DFT results

## TiCo (Pm-3m)
r2SCAN results
density of states within about 0.4 eV of the Fermi level: 0.648 states/eV per atom
spin polarisation near the Fermi level: 63.27 %
largest spin moment on one atom: 1.285 μB